DFT results

Task: estimate the DFT (PBEsol) result for LuTi2Ga4 [I4/mmm] (+3.6% uniaxial strain along [001]).
Answer: density of states within about 0.2 eV of the Fermi level 0.841 states/eV per atom, energy relative to the unstrained cell 9.442 meV/atom and uniaxial stress, positive in tension 4.878 GPa

Q: What does DFT (r2SCAN) give for intermetallic Nb2MoAl [P42/mmc]?
A: The density of states within about 0.2 eV of the Fermi level is 1.041 states/eV per atom.

Q: What does DFT (r2SCAN) give for intermetallic ZrTa2Al4 [I4/mmm] (remark: doubtful: the average over energy may be far from the value at the Fermi level itself, and can even change the other way)?
A: The density of states within about 0.2 eV of the Fermi level is 0.293 states/eV per atom.

Task: estimate the hybrid DFT (HSE06) result for Ta3Cr [P4/mmm] (-2% biaxial strain in the (100) plane).
Answer: density of states within about 0.2 eV of the Fermi level 0.866 states/eV per atom, mean Fermi velocity 5.318 10⁵ m/s, energy relative to the unstrained cell 11.99 meV/atom and mean in-plane stress, positive in tension -6.006 GPa